DFT results

According to HSE06@PBE, Ga7AlN8 [Cm, monoclinic] (-0.5% uniaxial strain along [010]) has a calculated bandgap of 3.21 eV.
At the HSE06@PBE level, an atomically thin sheet of GeSb2Se2Te2 (+1.5% biaxial strain in its plane) (remark: doubtful: the step to a band edge, which was taken from another method's bands, may not hold here) shows a calculated bandgap of 0.84 eV.